Computed values

GGA-PBEsol gives Ga5Al3As8 (space group R3m) (R3m order with 12% unlike pairs) an E − E(R3m order, 38% unlike pairs) of -1.564 meV per atom.